DFT results

an adlayer of Cp on Ru(10-15), 1.35 nm² cell; rev-vdW-DF2 (remark: not checked against measurements; lies above a mixture of thinner and denser layers in rev-vdW-DF2); adlayer formation energy per adsorbate at 3.7/nm², with gaseous CH4 and H2 as reference states: 4.15 eV
Cl atom loss from gaseous CHClI to form CHI; CCSD(T)//ωB97X-D3(BJ) (remark: not checked against measurements; a ground state's spin is unsure; spin-contaminated); dissociation energy at 0 K: 3.63 eV
the gas-phase ion-pair formation e⁻ + TaOBr → TaO⁺ + Br⁻ + e⁻; CCSD(T)//ωB97X-D3(BJ) (remark: not checked against measurements; a ground state's spin is unsure); thermodynamic energy threshold E_thr at 0 K: 8.25 eV
Si(110) with a single hydrogen atom chemisorbed on each first-layer silicon atom, etch step (*Si)(*SiH)2Si(OH) + H2O(g) + H2O(g) → (*Si)(*SiH)Si(OH)2 + *SiH2 + H2O(g) (H2O breaking the Si-Si chain bond, with a second H2O as the proton's relay), 1.25 nm² supercell; r2SCAN+rVV10 (remark: its k-points omit Γ, so the gap may be too wide); HOMO level of the slab before the etch step (E_vac = 0): -5.38 eV; lowest unoccupied level of the slab relative to the vacuum level before reaction: -3.31 eV; slab HOMO energy vs. vacuum after reaction, with any gas-phase product removed: -5.19 eV
short-circuited Rh(110)/Pca2_1-Hf0.5Zr0.5O2(001)/Rh(110) heterostructure, 8 cation planes thick, ordered alloy, fcc Rh strained to fit the film, abrupt single-domain model, polarization counted from cubic fluorite, at the interface that the polarization points toward; r2SCAN+rVV10 (remark: not checked against measurements); areal number density of film O to electrode Rh contacts: 7.6 per nm²; smallest interatomic separation between film-side O and electrode-side Rh: 2.08 angstrom; average length of interfacial contacts between O atoms of the film and Rh atoms of the electrode: 2.14 angstrom; areal number density of film Zr to electrode Rh contacts: 13.9 per nm²; smallest interatomic separation between film-side Zr and electrode-side Rh: 2.58 angstrom; average length of interfacial contacts between Zr atoms of the film and Rh atoms of the electrode: 3.16 angstrom
OH⁻ formation from TaO(OH)2 by gas-phase DEA with loss of neutral TaO(OH); ωB97M-V//ωB97X-D3(BJ) (remark: not checked against measurements; spin-contaminated); thermodynamic energy threshold E_thr at 0 K: 3.81 eV
single Ru adatom at a densely packed step edge of Ir(100); transition-state theory on RPBE with r2SCAN+rVV10's prefactor (remark: the same calculation in r2SCAN+rVV10 missed its lab check on barriers; functionals disagree on its spin); downhill hop rate across the step edge, per path, 25 °C: 2.2e-10 s⁻¹; downhill hop rate across the step edge, per path, 100 °C: 6.3e-06 s⁻¹; downhill hop rate across the step edge, per path, 250 °C: 0.75 s⁻¹; downhill hop rate across the step edge, per path, 400 °C: 490 s⁻¹
the reaction CH3CH(CH)NC(CH3)NCH(CH2)CH3* → CH3CH(CH)NC(CH3)NCH(CH)CH3* + H* on Co(0001); harmonic transition-state theory on rev-vdW-DF2 (remark: this method missed its lab check on barriers); 200 °C forward rate constant, log10(k/s⁻¹): 8.6; 300 °C forward rate constant, log10(k/s⁻¹): 9.4; 400 °C forward rate constant, log10(k/s⁻¹): 10.0; log10 of the reverse rate constant in s⁻¹ at 300 °C, per site at unit coverages: 6.3